DFT results

VMn [Pm-3m]
functional: DFT (r2SCAN)
largest atomic moment: 2.62 μB
magnetisation: 0.09 T
size of the spin polarisation at Fermi level: 6 %

Gd3YO6 [Ia-3]
functional: DFT (r2SCAN)
largest atomic moment: 6.85 μB
magnetisation: 0.00 T
lead of parallel spins over the best other order: -4 meV per magnetic atom

silica [#4]
functional: DFT (r2SCAN)
largest atomic moment: 1.73 μB
magnetisation: 0.30 T
lead of parallel spins over the best other order: 4 meV per magnetic atom

Ca3AlO [#221]
functional: DFT (r2SCAN)
remark: the magnetic order is undecided
largest atomic moment: 0.20 μB
magnetisation: 0.05 T
size of the spin polarisation at Fermi level: 1 %

La2Fe2Si2N [C2/m]
functional: DFT (r2SCAN)
largest atomic moment: 2.03 μB
magnetisation: 0.00 T
size of the spin polarisation at Fermi level: 0.00 %
lead of parallel spins over the best other order: -199 meV per magnetic atom

KOsCl6 [#148]
functional: r²SCAN+rVV10
largest atomic moment: 1.59 μB
magnetisation: 0.00 T
lead of parallel spins over the best other order: -39 meV per magnetic atom

Li2MgMn3GeAs2 [#67]
functional: DFT (r2SCAN)
largest atomic moment: 3.79 μB
magnetisation: 0.00 T
lead of parallel spins over the best other order: -344 meV per magnetic atom

γ-iron oxyhydroxide [#36]
functional: r²SCAN+rVV10
largest atomic moment: 3.81 μB
magnetisation: 0.00 T
lead of parallel spins over the best other order: -178 meV per magnetic atom
measured: FeO(OH) (α (goethite), Pnma): ordered moment = 4 μB (for Fe); FeO(OH) (goethite, Pnma): saturation magnetisation = 0.0025 T (weak parasitic ferromagnetism, approximate)

Mn3ScO6 [#206]
functional: DFT (r2SCAN)
largest atomic moment: 3.23 μB
magnetisation: 0.00 T
lead of parallel spins over the best other order: -27 meV per magnetic atom

LiFe3Te4 [#215]
functional: DFT (r2SCAN)
largest atomic moment: 3.52 μB
magnetisation: 0.15 T
lead of parallel spins over the best other order: -224 meV per magnetic atom

Mg3VS4 [Pm-3m]
functional: r²SCAN+rVV10
largest atomic moment: 2.47 μB
magnetisation: 0.00 T
lead of parallel spins over the best other order: -90 meV per magnetic atom

NaCaTi2W2Co4GeAs5 [#6]
functional: DFT (r2SCAN)
remark: the magnetic order is undecided
largest atomic moment: 0.41 μB
magnetisation: 0.00 T
size of the spin polarisation at Fermi level: 0.00 %
lead of parallel spins over the best other order: -1 meV per magnetic atom

vanadium monosulfide [#194]
functional: DFT (r2SCAN)
largest atomic moment: 2.22 μB
magnetisation: 0.00 T
lead of parallel spins over the best other order: -353 meV per magnetic atom

Ni15Ti4O24 [#164]
functional: r²SCAN+U
largest atomic moment: 1.69 μB
magnetisation: 0.43 T
lead of parallel spins over the best other order: -45 meV per magnetic atom

HfMnFe2Co4 [#123]
functional: DFT (r2SCAN)
largest atomic moment: 3.49 μB
magnetisation: 1.73 T
size of the spin polarisation at Fermi level: 67 %
lead of parallel spins over the best other order: 100 meV per magnetic atom

Mn3Be2Ge3 [#63]
functional: DFT (r2SCAN)
largest atomic moment: 3.63 μB
magnetisation: 0.00 T
size of the spin polarisation at Fermi level: 0.00 %
lead of parallel spins over the best other order: -69.6 meV per magnetic atom

Fe2Al2SiB6 [#65]
functional: DFT-PBEsol
remark: the magnetic order is undecided
largest atomic moment: 1.00 μB
magnetisation: 0.00 T
size of the spin polarisation at Fermi level: 0.00 %
lead of parallel spins over the best other order: -1 meV per magnetic atom

gadolinium tungstate [#60]
functional: DFT (r2SCAN)
remark: the magnetic order is undecided
largest atomic moment: 6.86 μB
magnetisation: 0.00 T
lead of parallel spins over the best other order: 0.0 meV per magnetic atom

Co7Pt [#187]
functional: DFT (r2SCAN)
largest atomic moment: 2.00 μB
magnetisation: 1.69 T
size of the spin polarisation at Fermi level: 64 %
lead of parallel spins over the best other order: 149 meV per magnetic atom

CsMnH3 [#194]
functional: DFT (r2SCAN)
largest atomic moment: 3.56 μB
magnetisation: 0.00 T
lead of parallel spins over the best other order: -64 meV per magnetic atom

Cr2ZrVO6 [#146]
functional: DFT (r2SCAN)
largest atomic moment: 2.39 μB
magnetisation: 0.00 T
lead of parallel spins over the best other order: -79 meV per magnetic atom

KFe2Te2 [Cmmm]
functional: DFT (r2SCAN)
remark: the magnetic order is undecided
largest atomic moment: 3.09 μB
magnetisation: 0.00 T

NbAu4 [I4/m]
functional: DFT (r2SCAN)
largest atomic moment: 0.78 μB
magnetisation: 0.15 T
size of the spin polarisation at Fermi level: 44 %
lead of parallel spins over the best other order: 35 meV per magnetic atom

Fe3Co4Ga [#229]
functional: DFT (r2SCAN)
largest atomic moment: 3.05 μB
magnetisation: 1.90 T
size of the spin polarisation at Fermi level: 64 %
lead of parallel spins over the best other order: 198 meV per magnetic atom